Simulation summary

At the r²SCAN level, a Cd-on-In substitution (Cd_In) (next to 4 Ag, 2 Au and 3 In) in monoclinic Au3Ag4In5 (space group Cm, #8) (1 in 15) shows a density of states N(E) averaged over approximately EF ± 0.4 eV of 0.263 states/eV per atom.